Simulation summary

Crystal	Space group	Method	Remark	Mixing enthalpy with respect to C2/m Ti2Ta2C3 and C2/m Ti2Mo2C3 [meV per atom]
Ti2TaMoC3	P-1	HISS+SOC	doubtful: it includes the strain energy of another functional's geometry	11.90